Calculated properties

compound; case; method; remark; result
orthorhombic FeP2 (101)/tetragonal Pb2ZrTiO6 (110) [perovskite (100)] stack; -; r2SCAN+rVV10; -; "ideal work of separation (W_sep) 1.82 J/m^2; minimum distance across the interface d_min 1.68 Å; interfacial dipole 1.45 eV"
cubic NdMg2 (111)/rhombohedral InF3 (0001) contact; -; r2SCAN+rVV10 with HSE06 band edges; "this method failed a lab check: a barrier's change between two metals on one substrate; 4f levels left out"; "electron barrier height 0.14 eV; hole barrier height 6.30 eV"
Fm-3m TiC(100) on I4/mmm Sr4P2O(001); -; r2SCAN+rVV10; this method failed a lab check: work of separation; ideal work of separation (W_sep) 0.74 J/m^2
cubic ZrRu (110)/monoclinic Cu2GeSe3 (010) stack; -; r2SCAN+rVV10; -; "minimum distance across the interface d_min 2.34 Å; interfacial dipole -0.36 eV"
AuIn2/BAs (001); -; r2SCAN with HSE06 band edges; this method failed its lab check; "electron barrier height 1.34 eV; hole barrier height 0.43 eV"
junction between SrxPb1−xZrO3 (x = 0.5) and La0.5Bi0.5Sc0.25Lu0.75O3, pseudomorphic on PbHfO3(001); -; a dielectric-dependent hybrid with spin–orbit coupling; this method failed a lab check: barrier for electrons; band offset CBM(La0.5Bi0.5Sc0.25Lu0.75O3) − CBM(Sr0.5Pb0.5ZrO3) -0.522 eV
Li (110)/AlN (10−10) interface; -; r2SCAN+rVV10; -; metal–substrate distance 1.94 Å
hexagonal LiO (0001)/hexagonal BeO (0001)A interface; -; r2SCAN+rVV10 with HSE06 band edges; -; "band offset VBM(LiO) − VBM(BeO) 1.90 eV; band offset CBM(LiO) − CBM(BeO) -3.33 eV"
Se_As at the Al0.5Ga0.5As/GaAs(001) interface; at a coverage of 1.56 × 10¹⁴ atoms cm⁻²; DFT (r2SCAN); -; "site energy when replacing arsenic in the interior of GaAs, with the main interface site taken as zero 0.07 eV; energy change on moving the impurity from the main interface site to the As site in the 7th atomic layer of GaAs 0.07 eV; relative energy ΔE at the substitutional As site in the third atomic layer of GaAs (main interface site taken as zero) 0.08 eV; energy change on moving the impurity from the main interface site to the As site in the first atomic layer of GaAs 0.04 eV; ΔE (substituting for As in Al0.5Ga0.5As atomic layer 2, relative to the main interface site) 0.00 eV; site energy when replacing arsenic in the interior of Al0.5Ga0.5As, with the main interface site taken as zero -0.02 eV"
ScCu/InAs (110); -; r2SCAN with HSE06 band edges; this method failed its lab check; "electron barrier height -0.67 eV; hole barrier height 0.92 eV"
NiSi(010)/Si(001) interface with S substituted for Si; at a coverage of 1.69 × 10¹⁴ atoms cm⁻²; hybrid DFT (HSE06); "a nearly equal site gives another shift; this method puts another site lower; an idealized interface; the same calculation in r2SCAN failed its lab check"; "site energy w.r.t. the main interface site (substitutional, bulk-like Si) 1.54 eV; ΔE (substituting for Si in Si atomic layer 3, relative to the main interface site) 0.61 eV; energy change on moving the impurity from the main interface site to a substitutional site in the second atomic layer of Si 0.00 eV; energy change on moving the impurity from the main interface site to the Si site in the first atomic layer of NiSi -0.10 eV; site energy when replacing silicon in the interior of NiSi, with the main interface site taken as zero 1.15 eV"
P63/mmc Mo2GaC(0001) on P42/nmc ZrO2(001); -; r2SCAN+rVV10 with HSE06 band edges; this method failed a lab check: a barrier's change between two metals on one substrate; "electron barrier height 1.35 eV; hole barrier height 4.34 eV"
Fd-3m LaPt2(110) on Pa-3 MgTe2(110); -; r2SCAN+rVV10; this method failed a lab check: work of separation; ideal work of separation (W_sep) 2.13 J/m^2
orthorhombic MoGe2 (001)/cubic Li2Se (110) stack; -; r2SCAN+rVV10; this method failed a lab check: work of separation; ideal work of separation (W_sep) 0.78 J/m^2
junction between In0.8125Ga0.1875As0.625Sb0.375 and In0.5625Al0.0625Ga0.375As0.5Sb0.5, pseudomorphic on GaSb(001); -; HSE06 with spin–orbit coupling; -; "band offset CBM(In0.5625Al0.0625Ga0.375As0.5Sb0.5) − CBM(In0.8125Ga0.1875As0.625Sb0.375) 0.219 eV; band offset VBM(In0.8125Ga0.1875As0.625Sb0.375) − VBM(In0.5625Al0.0625Ga0.375As0.5Sb0.5) 0.037 eV; calculated Eg(In0.8125Ga0.1875As0.625Sb0.375) 0.120 eV; calculated Eg(In0.5625Al0.0625Ga0.375As0.5Sb0.5) 0.375 eV"
tetragonal Ta5Ge3 (110)/tetragonal InGaSb2 (100) [zincblende (110)] contact; -; r2SCAN+rVV10 with HSE06 band edges; this method failed a lab check: a barrier's change between two metals on one substrate; "electron barrier height -0.10 eV; hole barrier height 0.21 eV"
YPd3/H-terminated diamond (111); -; r2SCAN with HSE06 band edges; this method failed its lab check; "electron barrier height 3.94 eV; hole barrier height 1.36 eV"
junction between GaAs1−xPx (x = 0.1875) and MgS, pseudomorphic on Ge(110); -; HSE06 with spin–orbit coupling; this method failed a lab check: barrier for electrons; band offset CBM(MgS) − CBM(GaAs0.8125P0.1875) 0.474 eV
monolayer h-BN on Ti(11-20); -; r2SCAN+rVV10; -; "unrelaxed work of separation W_sep 1.254 J/m^2; interlayer spacing at the contact 2.20 Å; contact work function 3.313 eV; change in vacuum level upon adsorption of the 2D material -0.314 eV"
rhombohedral CaCN2 (01-12)/trigonal BaMg2P2 (0001) interface; -; r2SCAN+rVV10 with HSE06 band edges; -; "band offset VBM(CaCN2) − VBM(BaMg2P2) -2.00 eV; band offset CBM(CaCN2) − CBM(BaMg2P2) 1.10 eV"
Au (111)/V2C (111) interface; -; r2SCAN+rVV10; -; "separation work 2.83 J/m^2; Wad (capped at 2γ_metal) 2.45 J/m^2; angle of contact 0 deg; metal–substrate distance 1.55 Å"
Ba(110) on KCl(001) (rock salt structure); -; r2SCAN+rVV10; -; metal–substrate distance 3.41 Å
NiSi/6H-SiC (000-1); -; r2SCAN with HSE06 band edges; this method failed its lab check; "electron barrier height 1.48 eV; hole barrier height 1.43 eV"
PdGa5/CdSe (10-10); -; r2SCAN with HSE06 band edges; this method failed its lab check; "electron barrier height -0.08 eV; hole barrier height 1.50 eV"
cubic CeO2 (110)/cubic AgCl (110) interface; -; r2SCAN+rVV10 with HSE06 band edges; -; "band offset VBM(CeO2) − VBM(AgCl) -1.70 eV; band offset CBM(CeO2) − CBM(AgCl) -0.59 eV"
Sn in place of Ge or Si at the interface of Si0.5Ge0.5 on Ge(001); 1.55×10¹⁴ per cm²; hybrid DFT (HSE06); the alloy is an ordered stand-in; "impurity energy at the interface relative to the Ge interior -0.02 eV; energy to transfer the dopant from the Si0.5Ge0.5 interior to the interface -0.02 eV; relative solute energy in bulk Si0.5Ge0.5 (solute in bulk Ge taken as zero) 0.01 eV; change in the band discontinuities (Si0.5Ge0.5 minus germanium) 0.00 eV"
tetragonal SnO2 (110)/orthorhombic SrGd2O4 (001) stack; -; r2SCAN+rVV10; -; "ideal work of separation (W_sep) 1.47 J/m^2; minimum distance across the interface d_min 1.98 Å; interfacial dipole 1.43 eV"
cubic Rh2P (100)/cubic InP (100) contact; -; r2SCAN+rVV10 with HSE06 band edges; this method failed a lab check: a barrier's change between two metals on one substrate; "electron barrier height 0.50 eV; hole barrier height 0.88 eV"
junction between InSb and InAs1−xSbx (x = 0.75), pseudomorphic on InAs0.25Sb0.75(001); -; HSE06 with spin–orbit coupling; a layer has next to no gap; "band offset CBM(InAs0.25Sb0.75) − CBM(InSb) -0.317 eV; band offset VBM(InSb) − VBM(InAs0.25Sb0.75) 0.160 eV; calculated Eg(InSb) 0.106 eV; calculated Eg(InAs0.25Sb0.75) -0.051 eV"
rhombohedral Ba3W2O9 (11-23)/orthorhombic Na2PtO2 (001) stack; -; r2SCAN+rVV10; -; "ideal work of separation (W_sep) 0.68 J/m^2; minimum distance across the interface d_min 2.13 Å; interfacial dipole 0.75 eV"
a-SiO2/largely crystalline HfO2 with a mixed LiO_x–PbO_x layer (75% Li, 25% Pb); -; DFT (r2SCAN); a learned potential made the glass; "Vt shift -0.996 V; thickness added by the inserted layer 1.485 Å; formation energy per cation from the crystalline oxide -0.582 eV"
O in an interfacial interstitial site of the Ge-on-Si(111) heterostructure; at a coverage of 1.95 × 10¹⁴ atoms cm⁻²; DFT (r2SCAN); -; "impurity energy at the interface relative to the Si interior -0.01 eV; impurity energy at the interface relative to the Ge interior -1.39 eV; impurity energy in bulk germanium relative to bulk silicon 1.38 eV; change in band offsets (germanium relative to silicon) -0.03 eV"